SnGe<sub>6</sub>C [#156] by GFN1-xTB (tight binding) => electronic DOS in a window of about ±0.2 eV centered on the Fermi energy 0.174 states/eV per atom
LaMnPS [#129], under 4 GPa by PW91 => electronic DOS in a window of about ±0.2 eV centered on the Fermi energy 0.451 states/eV per atom, spin polarisation in the vicinity of the Fermi level -2.04 %, maximum site-projected spin moment 1.712 μB